DFT results

| formula | symmetry | case | theory | remark | result | expt. |
|---|---|---|---|---|---|---|
| Mg4HgCd3S2Se6 | Cm | - | r²SCAN | - | hole mass (harmonic mean over directions) 0.392 m_e; energy of mixing from Cd2Mg2SSe3 and Hg2Mg2SSe3 in the P3m1 structure -2.871 meV/atom | - |
| (110) Al3Co2Ti surface | P4/mmm | 4.0 Å film | r²SCAN | - | surface energy 2.0 J/m² | - |
| In3Au2Sb | P-4m2 | Pb dopant on an In site (PbIn) (site 3 of 3), 8.33% Pb | HSE06 | - | density of states within about 0.4 eV of the Fermi level 0.317 states/eV per atom | - |
| IrRuMgGe | F-43m | - | PBEsol | - | density of states within about 0.4 eV of the Fermi level 0.461 states/eV per atom | - |
| Zn3CdMgTe5 | Imm2 | - | LDA | - | volume 30 Å³ per atom | - |
| Cr4AlGeC2 | P-6m2 | (11-20) surface, 5.7 Å film | PBEsol | - | density of states within about 0.2 eV of the Fermi level 0.816 states/eV per atom; spin polarisation near the Fermi level 23.07 %; largest spin moment on one atom 1.826 μB | - |
| SrBaTe2 | R3m | - | r²SCANh | - | calculated widest gap near the Fermi level 2.630 eV; calculated gap between filled and empty levels 2.630 eV | - |
| CrW2 | - | (101) surface slab, about 12 Å thick ({310} on the underlying cubic axes), with Si for the outermost W | HSE06 | - | work function 4.6 eV | - |
| CuIrB | Fdd2 | - | PBEsol | - | density of states within about 0.4 eV of the Fermi level 0.230 states/eV per atom | - |
| NiYGe2 | Cmcm | - | PBEsol | - | density of states within about 0.2 eV of the Fermi level 0.394 states/eV per atom | - |
| As2O3 | C2 | sheet, 2 layers | BEEF-vdW | - | calculated smallest direct gap 4.268 eV | bulk As2O3 (monoclinic, P21/c): band gap 4.0 eV |
| MoRu2Ni2 | I4mm | (110) surface, 7.4 Å film | HSE06 | - | calculated band gap 0.0 eV | - |
| AlGaAu2Ba | I-4m2 | - | r²SCAN | - | density of states within about 0.2 eV of the Fermi level 0.516 states/eV per atom | - |
| MoV4 | - | (0001) surface slab, about 9 Å thick ({111} on the underlying cubic axes), with Ta for the outermost V | HSEsol | - | work function 3.3 eV | - |
| NiCoMnSe3 | P21/m | two-dimensional (2D) nanosheet, 2 layers | r²SCAN | doubtful | magnetic moment 0.7 μB per atom | - |
| (100) Pd8Fe2Sb surface | C2/m | 20.0 Å film | PBEsol | - | magnetic moment 0.7 μB per atom | - |
| Zr2Zn3In3 | Pmmm | Hf substituting for Zr, 1 in 8 | r²SCAN+SOC | - | density of states within about 0.4 eV of the Fermi level 0.269 states/eV per atom | - |
| CaCs2I3Cl | Immm | - | PBEsol | - | volume 44 Å³ per atom | - |
| NiSrO3 | P63mc | - | HSE06 | - | electron effective mass 1.57 electron masses | - |
| Au2CsP | Cmcm | - | r²SCAN | - | hole mass (harmonic mean over directions) 0.587 m_e | - |
| GaIn3TeSeS2 | Pm | - | HSE06 | - | calculated band gap 1.5 eV | - |
| YPd3Ga4 | P4/mmm | Ag substituting for Pd (8-fold site), 8.33% Ag | r²SCAN | - | density of states within about 0.4 eV of the Fermi level 0.445 states/eV per atom | - |
| CaSrN4 | C2 | Lu dopant on a Sr site (LuSr), 1 in 4 | PBEsol | - | density of states within about 0.4 eV of the Fermi level 0.420 states/eV per atom | - |
| (110) CrV surface | Imma | 4.7 Å film | PET-OMat-S (machine-learned potential) | - | surface energy 3.0 J/m² | - |
| (311) L12 SnPt3 surface | Pm-3m | 7.2 Å film | HSE06 | - | work function 5.0 eV | - |
| HgPdLa | P-62m | - | r²SCAN+D3(BJ)-ATM | - | formation energy -0.8 eV per atom | - |
| ScLu3C3 | Cc | - | PBEsol | - | volume 15 Å³ per atom | - |
| CaF2 | Fm-3m | Ru dopant on a Ca site (RuCa), 1 in 8 | r²SCAN | - | net spin moment of the cell 4 μB; largest spin moment on one atom 3.319 μB | - |
| Pt6CoMn | P4/mmm | neutral Co vacancy (VCo), 32-atom cell | r²SCAN | not the ground state | density of states within about 0.4 eV of the Fermi level 0.791 states/eV per atom; spin polarisation near the Fermi level -3.63 %; largest spin moment on one atom 4.192 μB | - |
| HfSiC2 | P-4m2 | neutral Li interstitial defect (Li(i)), 32-atom cell, from the pure elements | PBEsol | doubtful | formation energy -0.2 eV | - |
| Sc5SeS4 | R-3m | Te dopant on a Se site (TeSe), 1 in 4 | HSE06 | - | density of states within about 0.4 eV of the Fermi level 0.429 states/eV per atom | - |
| LiSb3O8 | P21/c | - | HISS | - | calculated widest gap near the Fermi level 4.075 eV; calculated gap between filled and empty levels 4.075 eV | - |